compound	space group	system	functional	remark	result
gaseous Mo(EtCp)2H2	-	name: bis(ethylcyclopentadienyl)dihydridomolybdenum	ωB97M-V//ωB97X-D3(BJ)	the ion is at best metastable	Mo 4d character of the added electron's orbital in the geometry-optimised anion 63 %; C 2p character of the added electron's orbital in the geometry-optimised anion 32 %; rms radius of the anion orbital holding the extra electron after geometry relaxation 1.9 angstrom
Ti2AlC	P63/mmc	B at a vacancy trap on the Ti sublattice, 3-fold C-coordinated B, relative to the defect-free host, chemical potentials of α-rhombohedral B and pure Ti	DFT (r2SCAN)	not checked against measurements	solution energy E_sol excluding zero-point energy 4.02 eV
clean platinum (111) surface	-	ordered monolayer of the thiol C12H10S (R-SH → RS* + ½ H2, R = biphenyl-4-yl)	BEEF-vdW on rev-vdW-DF2 geometries	this kind of calculation missed its lab check	energetically most favorable coverage on a per-molecule basis (out of 3.75, 4.28 and 5) 3.75 molecules/nm²
hafnium zirconate	Pc	O vacancy adjacent to F on the O site (VO–FO), polar orthorhombic phase, Hf and Zr in alternate (001) planes, charge 0, spin 1/2, on the O site with 2 Hf and 1 Zr at a mean 2.11 Å and the O site with 2 Hf and 2 Zr at a mean 2.19 Å, about C1 symmetry, nucleus: Zr with 7 O at 2.03 to 2.30 Å, 3.56 Å from the atom with the most spin	hybrid DFT (HSE06)	-	net spin within the atom's Voronoi cell 0.006 electrons; s-projected spin magnetization within the atom's PAW sphere 0.002 electrons; atomic d spin population ρd (PAW sphere) 0.004 electrons